the aqueous cleavage of the Si-C bond of Si(OH)3-CH2OH (a cluster model of a low-k film, as made or after a plasma) by water (associative pathway in pure water, 3 extra explicit H2O) was studied in DLPNO-CCSD(T)/CBS//B3LYP-D4 plus ωB97M-V/SMD solvation (remark: this method missed its lab check), where its Gibbs energy of the reactant complex relative to the separated reactants (25 °C) equals 13.2 kJ/mol, its Gibbs energy of the intermediate relative to the separated reactants (adduct, 25 °C) equals 95.1 kJ/mol, its Gibbs energy of the second transition state relative to the separated reactants (Si-C breaks and H transfer, 25 °C) equals 176.4 kJ/mol and its Gibbs energy of the product complex relative to the separated reactants (25 °C) equals -102.6 kJ/mol. Within ωB97M-V/SMD//B3LYP-D4, the aqueous cleavage of the Si-C bond of Si(CH2SiH3)(OH)2-CH2SiH3 (a cluster model of SiC or SiCO) by water (helped by H2PO4⁻) (dissociative mechanism, 3 additional explicit waters, etchant concentration 1 mol/L) (remark: this method missed its lab check) is found to have a Gibbs energy of the reactant complex relative to the separated reactants (25 °C) of 12.5 kJ/mol, a Gibbs energy of the first transition state relative to the separated reactants (Si-C breaks and 2 H transfers, 25 °C) of 156.8 kJ/mol, a Gibbs energy of the intermediate relative to the separated reactants (with the bond broken and nothing in its place, 25 °C) of 111.0 kJ/mol and a Gibbs energy of the product complex relative to the separated reactants (25 °C) of -74.7 kJ/mol. the aqueous cleavage of the Si-O bond of Si(OH)3-OSiH3 (a cluster model of SiO2) by HF (6 further explicit waters, etchant at 1 mol/L, associative path) was studied in LC-ωPBE-D3(BJ)/SMD//B3LYP-D4 (remark: this method missed its lab check), where its Gibbs energy of the reactant complex relative to the separated reactants (25 °C) equals 21.6 kJ/mol, its Gibbs energy of the first transition state relative to the separated reactants (Si-F forms, 25 °C) equals 63.4 kJ/mol, its Gibbs energy of the first intermediate relative to the separated reactants (adduct, 25 °C) equals 43.9 kJ/mol, its Gibbs energy of the second transition state relative to the separated reactants (H transfer, 25 °C) equals 44.2 kJ/mol, its Gibbs energy of the second intermediate relative to the separated reactants (adduct, 25 °C) equals 45.9 kJ/mol and its Gibbs energy of the product complex relative to the separated reactants (25 °C) equals 18.0 kJ/mol. the aqueous cleavage of the Ti-N bond of Ti(OOH)(OH)2-NHTi(OH)3 (a cluster model of titanium nitride in peroxide) by H2O2 (keeping its O-O bond) (3 further explicit waters, etchant at 1 mol/L, a path on which the metal first binds the new group) was studied in PBE0-D3(BJ)/SMD//B3LYP-D4 (remark: this method missed its lab check; includes the metal's uptake of water; the metal may hold too few waters; forms with a further bridge, which can be much lower, were left out), where its Gibbs energy of the reactant complex relative to the separated reactants (25 °C) equals 1.2 kJ/mol, its Gibbs energy of the first transition state relative to the separated reactants (Ti-O forms, 25 °C) equals 17.5 kJ/mol, its Gibbs energy of the intermediate relative to the separated reactants (with the bond whole and a new group other than water on the metal, 25 °C) equals 4.9 kJ/mol, its Gibbs energy of the second transition state relative to the separated reactants (Ti-N breaks, 25 °C) equals 63.9 kJ/mol and its Gibbs energy of the product complex relative to the separated reactants (25 °C) equals -59.9 kJ/mol. TaO(OH)$_{2}$–OTaO(OH)$_{2}$ + H$_{3}$O⁺(aq) (Ta–O acid hydrolysis, Ta$_{2}$O$_{5}$ cluster model) (microsolvated by 2 additional H2O, c(etchant) = 1 mol/L, bond hydrolysis) was studied in LC-ωPBE-D3(BJ)/SMD//B3LYP-D4 (remark: this method missed its lab check; includes the metal's uptake of water; the metal may hold too few waters; forms with a further bridge, which can be much lower, were left out), where its Gibbs energy of the reactant complex relative to the separated reactants (25 °C) equals -61.4 kJ/mol, its Gibbs energy of the transition state relative to the separated reactants (Ta-O breaks, 25 °C) equals 7.0 kJ/mol and its Gibbs energy of the product complex relative to the separated reactants (25 °C) equals -30.6 kJ/mol. Within ωB97M-V/SMD//B3LYP-D4, the wet-etch step in which HF and H$_{3}$O⁺ in water jointly break the Si-N bond of the SiCN cluster model Si(NH$_{2}$)$_{3}$-N(CH$_{3}$)SiH$_{3}$ (3 more waters included explicitly, 1 mol dm⁻³ etchant with its components already associated, proceeds associatively) (remark: this method missed its lab check) is found to have a Gibbs energy of the reactant complex relative to the separated reactants (25 °C) of -43.1 kJ/mol, a Gibbs energy of the first transition state relative to the separated reactants (Si-F forms, 25 °C) of -28.3 kJ/mol, a Gibbs energy of the first intermediate relative to the separated reactants (adduct, 25 °C) of -107.6 kJ/mol, a Gibbs energy of the second transition state relative to the separated reactants (Si-O forms, 25 °C) of -78.0 kJ/mol, a Gibbs energy of the second intermediate relative to the separated reactants (adduct, 25 °C) of -87.8 kJ/mol and a Gibbs energy of the third transition state relative to the separated reactants (2 H transfers, 25 °C) of -75.3 kJ/mol. aqueous-phase scission of the silicon–oxygen bond in SiF$_{3}$-OSi(OH)F$_{2}$ (a molecular model for SiO$_{2}$) by HF (with 3 extra explicit water molecules and 1 M etchant, via an associative route) was studied in LC-ωPBE-D3(BJ)/SMD//B3LYP-D4 (remark: this method missed its lab check), where its Gibbs energy of the reactant complex relative to the separated reactants (25 °C) equals 20.6 kJ/mol, its Gibbs energy of the first transition state relative to the separated reactants (Si-F forms and H transfer, 25 °C) equals 25.4 kJ/mol, its Gibbs energy of the first intermediate relative to the separated reactants (adduct, 25 °C) equals -10.9 kJ/mol, its Gibbs energy of the second transition state relative to the separated reactants (Si-O forms, 25 °C) equals 10.9 kJ/mol, its Gibbs energy of the second intermediate relative to the separated reactants (adduct, 25 °C) equals 6.4 kJ/mol and its Gibbs energy of the third intermediate relative to the separated reactants (adduct, 25 °C) equals -5.7 kJ/mol. aqueous-phase scission of the germanium–oxygen bond in GeH$_{2}$(SiH$_{3}$)-OH (a molecular model for SiGe) by HF (with 3 extra explicit water molecules and 1 M etchant, via an associative route) was studied in ωB97M-V/C-PCM//B3LYP-D4 (remark: this method missed its lab check), where its Gibbs energy of the reactant complex relative to the separated reactants (25 °C) equals 18.5 kJ/mol, its Gibbs energy of the first transition state relative to the separated reactants (Ge-F forms and 4 H transfers, 25 °C) equals 70.0 kJ/mol, its Gibbs energy of the intermediate relative to the separated reactants (adduct, 25 °C) equals 4.6 kJ/mol and its Gibbs energy of the product complex relative to the separated reactants (25 °C) equals 4.4 kJ/mol. Within LC-ωPBE-D3(BJ)/SMD//B3LYP-D4, Ge–H bond scission by HF(aq) in the Ge(SiH$_{3}$)$_{2}$F–H cluster model of SiGe (with 3 extra explicit water molecules and 1 M etchant, via an associative route) (remark: this method missed its lab check) is found to have a Gibbs energy of the reactant complex relative to the separated reactants (25 °C) of 26.3 kJ/mol, a Gibbs energy of the intermediate relative to the separated reactants (adduct, 25 °C) of 42.0 kJ/mol, a Gibbs energy of the second transition state relative to the separated reactants (Ge-H breaks and H transfer, 25 °C) of 127.3 kJ/mol and a Gibbs energy of the product complex relative to the separated reactants (25 °C) of 8.1 kJ/mol. Within ωB97M-V/SMD//B3LYP-D4, hydrolytic scission of the Si–O bond of Si(CH$_{3}$)$_{3}$–OSiH$_{3}$, a molecular model of low-k organosilicate glass, promoted by ethylenediamine (EDA) in water (with 3 extra explicit water molecules and 1 M etchant, via an associative route) (remark: this method missed its lab check) is found to have a Gibbs energy of the reactant complex relative to the separated reactants (25 °C) of 23.1 kJ/mol, a Gibbs energy of the first transition state relative to the separated reactants (Si-O forms and H transfer, 25 °C) of 87.1 kJ/mol, a Gibbs energy of the intermediate relative to the separated reactants (adduct, 25 °C) of 80.4 kJ/mol, a Gibbs energy of the second transition state relative to the separated reactants (Si-O breaks, 25 °C) of 85.0 kJ/mol and a Gibbs energy of the product complex relative to the separated reactants (25 °C) of 29.7 kJ/mol. Within ωB97M-V/C-PCM//B3LYP-D4, breaking of the Ge–Si bond in the SiGe model compound Ge(SiH$_{3}$)(OH)$_{2}$-SiH$_{3}$ by HF combined with HCl under aqueous conditions (3 more waters included explicitly, 1 mol dm⁻³ etchant with its components already associated, proceeds associatively) (remark: this method missed its lab check) is found to have a Gibbs energy of the reactant complex relative to the separated reactants (25 °C) of 7.7 kJ/mol, a Gibbs energy of the first transition state relative to the separated reactants (Ge-F forms and H transfer, 25 °C) of 10.1 kJ/mol, a Gibbs energy of the intermediate relative to the separated reactants (adduct, 25 °C) of -8.3 kJ/mol, a Gibbs energy of the second transition state relative to the separated reactants (Ge-Si breaks and H transfer, 25 °C) of 147.4 kJ/mol and a Gibbs energy of the product complex relative to the separated reactants (25 °C) of -31.0 kJ/mol. the aqueous InCl$_{2}$(H$_{2}$O)-NH$_{2}$ + OH⁻ reaction (In–N cleavage, InN cluster model) (microsolvated by 3 additional H2O, c(etchant) = 1 mol/L, bond hydrolysis) was studied in LC-ωPBE-D3(BJ)/SMD//B3LYP-D4 (remark: this method missed its lab check; includes the metal's uptake of water; the metal may hold too few waters), where its Gibbs energy of the reactant complex relative to the separated reactants (25 °C) equals -34.9 kJ/mol, its Gibbs energy of the transition state relative to the separated reactants (In-N breaks, 25 °C) equals 7.4 kJ/mol and its Gibbs energy of the product complex relative to the separated reactants (25 °C) equals 1.4 kJ/mol. Within r2SCAN-D4/SMD//B3LYP-D4, the reaction of Si(OH)$_{2}$F-H with F⁻ in water that breaks the Si–H bond (with 3 extra explicit water molecules and 1 M etchant, via an associative route) (remark: this method missed its lab check) is found to have a Gibbs energy of the reactant complex relative to the separated reactants (25 °C) of -0.6 kJ/mol, a Gibbs energy of the first transition state relative to the separated reactants (Si-F forms, 25 °C) of 11.4 kJ/mol, a Gibbs energy of the first intermediate relative to the separated reactants (adduct, 25 °C) of -3.3 kJ/mol, a Gibbs energy of the second transition state relative to the separated reactants (Si-H breaks, 25 °C) of 56.9 kJ/mol, a Gibbs energy of the second intermediate relative to the separated reactants (with the bond broken and a new group on the center, 25 °C) of 39.3 kJ/mol and a Gibbs energy of the third transition state relative to the separated reactants (2 H transfers, 25 °C) of 34.1 kJ/mol. the B-O hydrolysis step in the dissolution of borosilicate glass by liquid water (cluster model B(OH)$_{2}$-OSi(OH)$_{3}$) (associative pathway in pure water, 3 extra explicit H2O) was studied in ωB97M-V/C-PCM//B3LYP-D4 (remark: this method missed its lab check), where its Gibbs energy of the reactant complex relative to the separated reactants (25 °C) equals 7.2 kJ/mol, its Gibbs energy of the first transition state relative to the separated reactants (B-O forms, 25 °C) equals 36.6 kJ/mol, its Gibbs energy of the first intermediate relative to the separated reactants (adduct, 25 °C) equals 36.1 kJ/mol, its Gibbs energy of the second transition state relative to the separated reactants (H transfer, 25 °C) equals 50.0 kJ/mol, its Gibbs energy of the second intermediate relative to the separated reactants (adduct, 25 °C) equals 48.0 kJ/mol and its Gibbs energy of the third transition state relative to the separated reactants (B-O breaks and H transfer, 25 °C) equals 59.0 kJ/mol. Within ωB97M-V/C-PCM//B3LYP-D4, aqueous-phase Si-N cleavage by HF + H$_{3}$PO$_{4}$ in Si(NHSiH$_{3}$)$_{3}$-NH$_{2}$ (SiN cluster model) (3 more waters included explicitly, 1 mol dm⁻³ etchant with its components already associated, proceeds associatively) (remark: this method missed its lab check) is found to have a Gibbs energy of the reactant complex relative to the separated reactants (25 °C) of 0.0 kJ/mol, a Gibbs energy of the first transition state relative to the separated reactants (Si-O forms, 25 °C) of 17.1 kJ/mol, a Gibbs energy of the first intermediate relative to the separated reactants (adduct, 25 °C) of -2.0 kJ/mol, a Gibbs energy of the second transition state relative to the separated reactants (H transfer, 25 °C) of 5.8 kJ/mol, a Gibbs energy of the second intermediate relative to the separated reactants (adduct, 25 °C) of -12.5 kJ/mol and a Gibbs energy of the third transition state relative to the separated reactants (Si-F forms and 2 H transfers, 25 °C) of 33.5 kJ/mol. Within PBE0-D3(BJ)/SMD//B3LYP-D4, Ge–Si bond cleavage in GeH$_{3}$-SiH$_{3}$ (a cluster model of SiGe) by F⁻ in aqueous solution (reactants plus 3 explicit H2O, etchant conc. 1 M, direct non-adduct route) (remark: this method missed its lab check) is found to have a Gibbs energy of the reactant complex relative to the separated reactants (25 °C) of 33.6 kJ/mol, a Gibbs energy of the first intermediate relative to the separated reactants (with the bond broken and a new group on the center, 25 °C) of 163.5 kJ/mol, a Gibbs energy of the second intermediate relative to the separated reactants (with the bond broken and a new group on the center, 25 °C) of 157.6 kJ/mol, a Gibbs energy of the third transition state relative to the separated reactants (H transfer, 25 °C) of 163.2 kJ/mol and a Gibbs energy of the product complex relative to the separated reactants (25 °C) of 57.7 kJ/mol. Si-F acid hydrolysis of Si(SiH$_{3}$)$_{3}$-F with H$_{3}$O⁺ (halogen-etched Si cluster model, aqueous) (reactants plus 3 explicit H2O, etchant conc. 1 M, direct non-adduct route) was studied in DLPNO-CCSD(T)/CBS//B3LYP-D4 plus ωB97M-V/SMD solvation (remark: this method missed its lab check; probably too high, as the hydronium must stay beside the bond), where its Gibbs energy of the reactant complex relative to the separated reactants (25 °C) equals 36.7 kJ/mol and its Gibbs energy of the product complex relative to the separated reactants (25 °C) equals 73.3 kJ/mol. the acid hydrolysis reaction of Si(OH)$_{3}$-OSn(OH)$_{3}$ with H$_{3}$O⁺ (aqueous Si–O cleavage, Sn silicate cluster model) (with 3 extra explicit water molecules and 1 M etchant, via an associative route) was studied in PBE0-D3(BJ)/SMD//B3LYP-D4 (remark: this method missed its lab check; includes the metal's uptake of water; the metal may hold too few waters; forms with a further bridge, which can be much lower, were left out), where its Gibbs energy of the reactant complex relative to the separated reactants (25 °C) equals -34.2 kJ/mol, its Gibbs energy of the first transition state relative to the separated reactants (Si-O forms, 25 °C) equals 29.8 kJ/mol, its Gibbs energy of the first intermediate relative to the separated reactants (adduct, 25 °C) equals 27.9 kJ/mol, its Gibbs energy of the second transition state relative to the separated reactants (H transfer, 25 °C) equals 27.1 kJ/mol, its Gibbs energy of the second intermediate relative to the separated reactants (adduct, 25 °C) equals 15.3 kJ/mol and its Gibbs energy of the third transition state relative to the separated reactants (Si-O breaks, 25 °C) equals 23.8 kJ/mol. Within ωB97M-V/SMD//B3LYP-D4, Si–O bond cleavage in Si(OH)$_{3}$-OSiH$_{3}$ (a cluster model of SiO$_{2}$) by F⁻ in aqueous solution (1 further explicit water, etchant at 1 mol/L, associative path) (remark: this method missed its lab check; with so few waters the separated reactants lie too high, so the etchant seems too reactive) is found to have a Gibbs energy of the reactant complex relative to the separated reactants (25 °C) of -16.9 kJ/mol, a Gibbs energy of the first transition state relative to the separated reactants (Si-F forms, 25 °C) of 3.0 kJ/mol, a Gibbs energy of the intermediate relative to the separated reactants (adduct, 25 °C) of -18.9 kJ/mol, a Gibbs energy of the second transition state relative to the separated reactants (Si-O breaks, 25 °C) of 20.8 kJ/mol and a Gibbs energy of the product complex relative to the separated reactants (25 °C) of 1.0 kJ/mol. the aqueous cleavage of the Hf-O bond of Hf(OH)3-OTi(OH)3 (a cluster model of doped or mixed HfO2) by H3PO4 (pathway with the entering group first bound to the metal, at 1 M etchant with 3 more explicit waters) was studied in r2SCAN-D4/SMD//B3LYP-D4 (remark: this method missed its lab check; includes the metal's uptake of water; the metal may hold too few waters; forms with a further bridge, which can be much lower, were left out), where its Gibbs energy of the reactant complex relative to the separated reactants (25 °C) equals -81.8 kJ/mol, its Gibbs energy of the first transition state relative to the separated reactants (Hf-O forms, 25 °C) equals -36.5 kJ/mol, its Gibbs energy of the first intermediate relative to the separated reactants (with the bond whole and a new group other than water on the metal, 25 °C) equals -105.3 kJ/mol, its Gibbs energy of the second transition state relative to the separated reactants (2 H transfers, 25 °C) equals -53.1 kJ/mol, its Gibbs energy of the second intermediate relative to the separated reactants (with the bond whole and a new group other than water on the metal, 25 °C) equals -75.5 kJ/mol and its Gibbs energy of the third transition state relative to the separated reactants (Hf-O breaks, 25 °C) equals -29.1 kJ/mol. Within ωB97M-V/SMD//B3LYP-D4, the aqueous cleavage of the Si-N bond of Si(OH)2-NH in the ring Si(OH)2NH(SiH2NH)2 (a cluster model of silicon nitride) by HF with H3O⁺ (3 more waters included explicitly, 1 mol dm⁻³ etchant with its components already associated, proceeds associatively) (remark: this method missed its lab check) is found to have a Gibbs energy of the reactant complex relative to the separated reactants (25 °C) of 4.6 kJ/mol, a Gibbs energy of the first transition state relative to the separated reactants (Si-F forms, 25 °C) of 21.1 kJ/mol, a Gibbs energy of the first intermediate relative to the separated reactants (adduct, 25 °C) of -21.4 kJ/mol, a Gibbs energy of the second transition state relative to the separated reactants (H transfer, 25 °C) of -16.5 kJ/mol, a Gibbs energy of the second intermediate relative to the separated reactants (adduct, 25 °C) of -33.7 kJ/mol and a Gibbs energy of the product complex relative to the separated reactants (25 °C) of -86.7 kJ/mol. OH⁻-induced cleavage in water of the Ge–Si bond in a Ge(OSiH$_{3}$)$_{3}$-SiH$_{3}$ cluster representing SiGe below its native oxide layer (with 3 extra explicit water molecules and 1 M etchant, via an associative route) was studied in ωB97M-V/SMD//B3LYP-D4 (remark: this method missed its lab check), where its Gibbs energy of the reactant complex relative to the separated reactants (25 °C) equals 37.0 kJ/mol, its Gibbs energy of the first intermediate relative to the separated reactants (adduct, 25 °C) equals -14.0 kJ/mol, its Gibbs energy of the second transition state relative to the separated reactants (Ge-Si breaks, 25 °C) equals 92.7 kJ/mol, its Gibbs energy of the second intermediate relative to the separated reactants (with the bond broken and a new group on the center, 25 °C) equals 89.2 kJ/mol, its Gibbs energy of the third transition state relative to the separated reactants (H transfer, 25 °C) equals 89.3 kJ/mol and its Gibbs energy of the product complex relative to the separated reactants (25 °C) equals -54.2 kJ/mol. Within r2SCAN-D4/SMD//B3LYP-D4, solution-phase Ge–H scission by HF (germanium model cluster Ge(GeH$_{3}$)$_{2}$(OH)–H, water as solvent) (reactants plus 3 explicit H2O, etchant conc. 1 M, direct non-adduct route) (remark: this method missed its lab check) is found to have a Gibbs energy of the reactant complex relative to the separated reactants (25 °C) of 16.0 kJ/mol, a Gibbs energy of the transition state relative to the separated reactants (Ge-F forms, Ge-H breaks and H transfer, 25 °C) of 102.8 kJ/mol and a Gibbs energy of the product complex relative to the separated reactants (25 °C) of -9.9 kJ/mol. Within ωB97M-V/SMD//B3LYP-D4, the aqueous oxidation of the Ge-Si bond of GeH2(SiH3)-SiH3 (a cluster model of SiGe) by peracetic acid with HF (3 further explicit waters, etchant at 1 mol/L, its parts already together, one-step oxidation) (remark: this method missed its lab check) is found to have a Gibbs energy of the reactant complex relative to the separated reactants (25 °C) of 24.5 kJ/mol, a Gibbs energy of the transition state relative to the separated reactants (Ge-O forms, Si-O forms, Ge-Si breaks, O-O breaks and 2 H transfers, 25 °C) of 111.1 kJ/mol and a Gibbs energy of the product complex relative to the separated reactants (25 °C) of -403.4 kJ/mol. Within ωB97M-V/SMD//B3LYP-D4, the aqueous TaO(OH)$_{2}$-OTaO(OH)$_{2}$ + H$_{2}$PO$_{4}$⁻ reaction (Ta–O cleavage, Ta$_{2}$O$_{5}$ cluster model) (pathway with the entering group first bound to the metal, at 1 M etchant with 3 more explicit waters) (remark: this method missed its lab check; includes the metal's uptake of water; the metal may hold too few waters; forms with a further bridge, which can be much lower, were left out) is found to have a Gibbs energy of the reactant complex relative to the separated reactants (25 °C) of -49.1 kJ/mol, a Gibbs energy of the first transition state relative to the separated reactants (Ta-O forms, 25 °C) of -36.8 kJ/mol, a Gibbs energy of the first intermediate relative to the separated reactants (with the bond whole and a new group other than water on the metal, 25 °C) of -96.2 kJ/mol, a Gibbs energy of the second transition state relative to the separated reactants (H transfer, 25 °C) of -63.5 kJ/mol, a Gibbs energy of the second intermediate relative to the separated reactants (with the bond whole and a new group other than water on the metal, 25 °C) of -73.3 kJ/mol and a Gibbs energy of the product complex relative to the separated reactants (25 °C) of -39.5 kJ/mol. Si-Si scission by HF(aq) (Si model cluster: SiHF$_{2}$-SiH$_{3}$) (with 3 extra explicit water molecules and 1 M etchant, via an associative route) was studied in ωB97M-V/SMD//B3LYP-D4 (remark: this method missed its lab check), where its Gibbs energy of the reactant complex relative to the separated reactants (25 °C) equals 20.3 kJ/mol, its Gibbs energy of the first transition state relative to the separated reactants (Si-F forms and 2 H transfers, 25 °C) equals 27.5 kJ/mol, its Gibbs energy of the intermediate relative to the separated reactants (adduct, 25 °C) equals 10.3 kJ/mol, its Gibbs energy of the second transition state relative to the separated reactants (Si-Si breaks and H transfer, 25 °C) equals 76.3 kJ/mol and its Gibbs energy of the product complex relative to the separated reactants (25 °C) equals -102.0 kJ/mol. Within ωB97M-V/C-PCM//B3LYP-D4, Ge–O bond cleavage in Ge(OH)$_{3}$-OGe(OH)$_{3}$ (a cluster model of GeO$_{2}$) by Cl⁻ in aqueous solution (with 3 extra explicit water molecules and 1 M etchant, via an associative route) (remark: this method missed its lab check) is found to have a Gibbs energy of the reactant complex relative to the separated reactants (25 °C) of -1.4 kJ/mol, a Gibbs energy of the first transition state relative to the separated reactants (Ge-Cl forms, 25 °C) of 14.6 kJ/mol, a Gibbs energy of the intermediate relative to the separated reactants (adduct, 25 °C) of 9.0 kJ/mol, a Gibbs energy of the second transition state relative to the separated reactants (Ge-O breaks, 25 °C) of 72.2 kJ/mol and a Gibbs energy of the product complex relative to the separated reactants (25 °C) of 15.5 kJ/mol. the aqueous cleavage of the Si-N bond of Si(OH)3-NH2 (a cluster model of silicon nitride) by acid hydrolysis with H3O⁺ (no further explicit waters, etchant at 1 mol/L, associative path) was studied in PBE0-D3(BJ)/SMD//B3LYP-D4 (remark: this method missed its lab check; with so few waters the separated reactants lie too high, so the etchant seems too reactive), where its Gibbs energy of the reactant complex relative to the separated reactants (25 °C) equals -73.8 kJ/mol, its Gibbs energy of the first transition state relative to the separated reactants (Si-O forms, 25 °C) equals -64.9 kJ/mol, its Gibbs energy of the intermediate relative to the separated reactants (adduct, 25 °C) equals -66.0 kJ/mol, its Gibbs energy of the second transition state relative to the separated reactants (Si-N breaks and H transfer, 25 °C) equals 3.7 kJ/mol and its Gibbs energy of the product complex relative to the separated reactants (25 °C) equals -139.2 kJ/mol. Within ωB97M-V/C-PCM//B3LYP-D4, H$_{2}$SO$_{5}$-induced Si–C bond oxidation in aqueous medium for a cluster mimicking low-k SiOC:H (SiF$_{3}$-CH$_{3}$) (+3 explicit H2O, [preassociated etchant] = 1 M, stepwise oxidation) (remark: this method missed its lab check) is found to have a Gibbs energy of the reactant complex relative to the separated reactants (25 °C) of 28.0 kJ/mol, a Gibbs energy of the intermediate relative to the separated reactants (adduct, 25 °C) of 91.6 kJ/mol and a Gibbs energy of the product complex relative to the separated reactants (25 °C) of -299.7 kJ/mol. Within ωB97M-V/C-PCM//B3LYP-D4, the reaction of the silicon oxynitride model cluster Si(NH$_{2}$)$_{3}$-OSiH$_{3}$ with aqueous HF$_{2}$⁻ to break the Si–O bond (with 3 extra explicit water molecules and 1 M etchant, via an associative route) (remark: this method missed its lab check) is found to have a Gibbs energy of the reactant complex relative to the separated reactants (25 °C) of 38.9 kJ/mol, a Gibbs energy of the first transition state relative to the separated reactants (Si-F forms, 25 °C) of 45.2 kJ/mol, a Gibbs energy of the first intermediate relative to the separated reactants (adduct, 25 °C) of -17.2 kJ/mol, a Gibbs energy of the second transition state relative to the separated reactants (2 H transfers, 25 °C) of 45.0 kJ/mol, a Gibbs energy of the second intermediate relative to the separated reactants (adduct, 25 °C) of 37.7 kJ/mol and a Gibbs energy of the third transition state relative to the separated reactants (Si-O breaks and H transfer, 25 °C) of 58.5 kJ/mol. Within ωB97M-V/C-PCM//B3LYP-D4, the aqueous cleavage of the Ta-N bond of TaO(OH)2-NHTaO(OH)2 (a cluster model of the oxidised surface of a nitride of Ta) by HF (3 further explicit waters, etchant at 1 mol/L, a path on which the metal first binds the new group) (remark: this method missed its lab check; includes the metal's uptake of water; the metal may hold too few waters; forms with a further bridge, which can be much lower, were left out) is found to have a Gibbs energy of the reactant complex relative to the separated reactants (25 °C) of -98.9 kJ/mol, a Gibbs energy of the first transition state relative to the separated reactants (Ta-F forms and H transfer, 25 °C) of 18.2 kJ/mol, a Gibbs energy of the intermediate relative to the separated reactants (with the bond whole and a new group other than water on the metal, 25 °C) of -119.1 kJ/mol, a Gibbs energy of the second transition state relative to the separated reactants (Ta-N breaks, 25 °C) of 53.4 kJ/mol and a Gibbs energy of the product complex relative to the separated reactants (25 °C) of -218.1 kJ/mol. the aqueous cleavage of the Si-O bond of Si(OSiH3)F2-OSiH3 (a cluster model of SiO2) by F⁻ (3 further explicit waters, etchant at 1 mol/L, associative path) was studied in ωB97M-V/SMD//B3LYP-D4 (remark: this method missed its lab check), where its Gibbs energy of the reactant complex relative to the separated reactants (25 °C) equals 15.2 kJ/mol, its Gibbs energy of the first intermediate relative to the separated reactants (adduct, 25 °C) equals -9.1 kJ/mol, its Gibbs energy of the second transition state relative to the separated reactants (Si-O forms, 25 °C) equals 12.1 kJ/mol, its Gibbs energy of the second intermediate relative to the separated reactants (adduct, 25 °C) equals 5.8 kJ/mol, its Gibbs energy of the third transition state relative to the separated reactants (3 H transfers, 25 °C) equals 47.7 kJ/mol and its Gibbs energy of the third intermediate relative to the separated reactants (adduct, 25 °C) equals 30.1 kJ/mol.